LiFe6SnGe3 in R3m, -0.8% biaxial strain in the (0001) plane; SevenNet-l3i5 (machine-learned potential); E<sub>strain</sub>: 0.956 meV per atom; mean in-plane stress (negative in compression): -1.439 GPa
SiC<sub>3</sub> in P-4m2, under biaxial strain of +4.5% in the (001) plane; PET-MAD-S 1.6+D3(BJ) (machine-learned potential); E<sub>strain</sub>: 56.36 meV per atom; mean in-plane stress (negative in compression): 23.72 GPa
ScGe2BiSe5 in P3m1, -1% biaxial strain in the (0001) plane; rev-vdW-DF2; E<sub>strain</sub>: 1.345 meV per atom; mean in-plane stress (negative in compression): -0.843 GPa
BiSbSe<sub>3</sub>, sheet, biaxially strained in plane by +1%; PBE; E<sub>strain</sub>: 1.481 meV per atom; avg. in-plane σ<sub>2D</sub> (tension > 0): 0.815 N/m
ordered Hf<sub>0.8</sub>Zr<sub>0.2</sub>N in R-3m, under uniaxial strain of -0.5% in the [11-20] direction; MACE-MPA-0 (machine-learned potential); E<sub>strain</sub>: 0.294 meV per atom; tension-positive uniaxial stress: -1.590 GPa
In<sub>6</sub>As<sub>5</sub>N in P31m, under biaxial strain of +1.2% in the (0001) plane; r2SCAN; E<sub>strain</sub>: 2.775 meV per atom; mean in-plane stress (negative in compression): 1.540 GPa
zinc-blende ZnS in F-43m, -0.75% biaxial strain in the (110) plane; PBEsol+D3(BJ); E<sub>strain</sub>: 1.133 meV per atom; mean in-plane stress (negative in compression): -1.200 GPa
ordered InP<sub>0.5</sub>As<sub>0.5</sub> in Pm, under biaxial strain of +1% in the (001) plane; GFN1-xTB (tight binding); E<sub>strain</sub>: 1.655 meV per atom; mean in-plane stress (negative in compression): 0.964 GPa
Sc<sub>2</sub>O<sub>3</sub> (scandia) in R3m, uniaxially strained by +1% along [1-100], zero transverse strain; rigid-ion Morse (force field); E<sub>strain</sub>: 1.150 meV per atom; tension-positive uniaxial stress: 2.838 GPa
Hf2ZrTiO8 in C222, +1.5% biaxial strain in the (001) plane; PBEsol; E<sub>strain</sub>: 3.214 meV per atom; mean in-plane stress (negative in compression): 2.768 GPa
TaAs<sub>2</sub> (tantalum diarsenide) in C2/m, under biaxial strain of +1.6% in the (010) plane; PET-OMAD-S+D3(BJ) (machine-learned potential); E<sub>strain</sub>: 7.859 meV per atom; mean in-plane stress (negative in compression): 4.526 GPa
SrCu<sub>4</sub>As<sub>2</sub> in R-3m, under biaxial strain of -3% in the (0001) plane; r2SCAN (remark: doubtful); E<sub>strain</sub>: 21.78 meV per atom
ordered Ge<sub>0.9</sub>Si<sub>0.1</sub> in I-4m2, under biaxial strain of +1.2% in the (001) plane; GFN1-xTB (tight binding); E<sub>strain</sub>: 2.259 meV per atom; mean in-plane stress (negative in compression): 1.222 GPa
Zn6STe5 in Cm, +1% biaxial strain in the (010) plane; PET-MAD-S 1.6+D3(BJ) (machine-learned potential); E<sub>strain</sub>: 1.805 meV per atom; mean in-plane stress (negative in compression): 1.041 GPa
FePd in P63/mmc, +2% biaxial strain in the (0001) plane, other dimensions held; PBEsol (remark: doubtful); E<sub>strain</sub>: 13.66 meV per atom
KLaAu<sub>4</sub>O<sub>8</sub> in I-4, under biaxial strain of +2% in the (001) plane; PBEsol; E<sub>strain</sub>: 4.505 meV per atom; mean in-plane stress (negative in compression): 2.707 GPa
MnFe3Ge8 in C222, +2% uniaxial strain along [010], other dimensions held; PET-OMat-S (machine-learned potential); E<sub>strain</sub>: 3.742 meV per atom; tension-positive uniaxial stress: 3.961 GPa
ordered Mg<sub>0.6</sub>Zn<sub>0.4</sub>O in R-3m, under uniaxial strain of -3% in the [1-100] direction; PBEsol; E<sub>strain</sub>: 7.286 meV per atom; tension-positive uniaxial stress: -8.277 GPa
Ti2CN in P3m1, +1.2% uniaxial strain along [0001]; GFN1-xTB (tight binding); E<sub>strain</sub>: 1.526 meV per atom; tension-positive uniaxial stress: 3.840 GPa
W<sub>2</sub>MoCo in Fm-3m, under uniaxial strain of -0.8% in the [111] direction; EAM (force field); E<sub>strain</sub>: 0.981 meV per atom; tension-positive uniaxial stress: -2.636 GPa
ordered Ge<sub>0.5</sub>Si<sub>0.5</sub>O<sub>2</sub> in Cmmm, under biaxial strain of -1.5% in the (001) plane; PBE+D3; E<sub>strain</sub>: 5.277 meV per atom; mean in-plane stress (negative in compression): -6.593 GPa
4H-silicon carbide, under biaxial strain of +1.5% in the (0001) plane; CHGNet 0.3.0+D3(BJ) (machine-learned potential); E<sub>strain</sub>: 4.789 meV per atom; mean in-plane stress (negative in compression): 4.931 GPa
InF<sub>3</sub> (indium fluoride) in Pm-3m, under biaxial strain of -3.6% in the (001) plane; r2SCAN; E<sub>strain</sub>: 45.11 meV per atom; mean in-plane stress (negative in compression): -11.73 GPa
ordered In<sub>0.5</sub>Ga<sub>0.5</sub>As<sub>0.5</sub>Sb<sub>0.5</sub> in Pm, +4.5% shear, axes [100] and [010]; MS2; E<sub>strain</sub>: 5.203 meV per atom; shear stress component: 1.340 GPa